We ran LDA on Sn3S4Se2 (space group Cm) (-1.5% biaxial strain in the (001) plane) (remark: doubtful) and found that its mean electron effective mass is 0.32 electron masses.
When anti-CdI2-type CTa2 (+2% biaxial strain parallel to (0001), zero out-of-plane strain) is calculated with PBEsol, the mean distance to the nearest neighbour is 2.204 Å, the shortest distance from Ta to its first shell of neighbours is 2.204 Å and the longest distance from Ta to its first shell of neighbours is 2.204 Å.